r²SCAN+U predicts that CrF₈Na₂Tl in #65 has an electrons per atom (filled shells, Tl 6s) of 0.7, a band centre from the valence band top (filled shells, Tl 6s) of -6.68 eV, an electrons per atom (filled shells, Tl 6p) of 0.5, a band centre from the valence band top (filled shells, Tl 6p) of -4.64 eV, an electrons per atom (filled shells, Cr 3d) of 3.8 and a band centre from the valence band top (filled shells, Cr 3d) of -2.12 eV.
r2SCAN gives O₇ReSm₃ in #38 an electrons per atom (filled shells, Sm 5d) of 1.2, a band centre from the valence band top (filled shells, Sm 5d) of -4.45 eV, an electrons per atom (filled shells, Re 5d) of 4.3, a band centre from the valence band top (filled shells, Re 5d) of -4.80 eV, an electrons per atom (filled shells, O 2p) of 4.9 and a band centre from the valence band top (filled shells, O 2p) of -4.14 eV.
r2SCAN gives YScB4 in Immm an electrons per atom (filled shells, Y 4d) of 2.1, a band centre from the Fermi level (filled shells, Y 4d) of -3.23 eV, an electrons per atom (filled shells, Sc 3d) of 1.7, a band centre from the Fermi level (filled shells, Sc 3d) of -2.22 eV, an electrons per atom (filled shells, B 2p) of 2.5 and a band centre from the Fermi level (filled shells, B 2p) of -3.25 eV.
r²SCAN+U gives CoLa₂O₆Zn in #148 an electrons per atom (filled shells, Co 3d) of 6.9, a band centre from the valence band top (filled shells, Co 3d) of -3.37 eV, an electrons per atom (filled shells, O 2p) of 4.9 and a band centre from the valence band top (filled shells, O 2p) of -2.24 eV.